Simulation summary

With HSE06 ΔSCF, we obtain for an O atom (bonded to 1 H at 0.96 Å, 1 Ga at 1.85 Å and 1 Zn at 2.10 Å; bonded to the added H; 1.9 Å into the amorphous InGa3Zn2O8 from the interface) at a Ga vacancy with added H (charge -2; 1.6 Å into the amorphous InGa3Zn2O8 from the interface) in a stack of amorphous InGa3Zn2O8 with an amorphous Al2O3 overlayer (remark: atoms' shifts narrowly missed their lab check; one small model of the interface; includes a wider rearrangement of the stack; atoms move off their sites) an O 1s core-level shift relative to the same atom in the defect-free structure of 0.85 eV.
Calculations on an O atom (in C5H7O2; bonded to C, and to La of the surface) of reacted acetylacetone (enol) (split into C5H7O2 (on La) and H (on O)) on hydroxylated hexagonal La2O3(0001), with 10.0 OH per nm² (coverage 0.83 per nm²) with PBEsol ΔSCF on r2SCAN+rVV10 geometries (remark: its lab check passed, but had no case like this; one of several forms of this termination; the surface is metastable, as it has a lower form; the substrate's O line converged slowly; other products may be lower; a little less sure, as it converged slowly) yield an O 1s binding energy shift relative to the substrate peak of 2.79 eV.
Calculations on an O atom (bonded to 3 Zr at 1.99 to 2.12 Å; 2.6 Å from the defect's centre; 1.5 Å into the amorphous ZrO2 from the interface) at an O vacancy (charge +2; 1.9 Å into the amorphous ZrO2 from the interface) in a stack of amorphous ZrO2 on amorphous Al2O3 with PBEsol ΔSCF on HSE06 geometries (remark: atoms' shifts narrowly missed their lab check; one small model of the interface; includes a wider rearrangement of the stack; atoms move off their sites; the defect has rebonded away from its first site) yield an O 1s core-level shift relative to the same atom in the defect-free structure of 0.31 eV, an initial-state term of ΔE_B(O 1s) relative to the same atom in the defect-free model of 0.34 eV and a contribution of final-state screening to the oxygen 1s XPS shift compared with the same atom without the defect of -0.03 eV.
With r2SCAN ΔSCF, we obtain for an O atom (neighbours Ga at 1.84 Å (which has 4 O), Zn at 1.95 Å (4 O), Zn at 1.98 Å (5 O), Zn at 2.29 Å (4 O); 3.01 Å from the defect) at interstitial H (charge -1; as H on metal; nearest metals Zn at 1.6 Å, Zn at 1.7 Å, In at 2.9 Å, In at 2.9 Å and Zn at 3.0 Å) in amorphous In-Ga-Zn oxide (In:Ga:Zn = 1:1:4) (remark: not checked against measurements; a learned potential made the glass; usually not the lowest form at this charge; without the cell's charged background, about 0.2 eV higher per unit of positive charge) an O 1s XPS binding energy shift vs. the mean over O atoms in the defect-free film of 0.30 eV.